First-principles data

| Compound | Symmetry | Functional | Formation energy from the elements [eV/atom] |
|---|---|---|---|
| monoclinic WVRbCl6 | #8 | r2SCAN+U+rVV10 | -1.5 |
| BaSrMn3As4 | Imm2 | r2SCAN meta-GGA | -0.9 |
| orthorhombic AcLuS3 | #62 | r2SCAN+rVV10 | -2.5 |
| tetragonal Ir2Hf3 | #127 | DFT (PBE) | -0.7 |
| monoclinic Sn2K2S5 | #15 | r2SCAN meta-GGA | -0.9 |
| orthorhombic SbAs | #44 | r2SCAN+rVV10 | 0.0 |
| tetragonal Mo2HfN | #129 | r2SCAN meta-GGA | -0.9 |
| triclinic IrBiLaO6 | #2 | r2SCAN meta-GGA | -1.8 |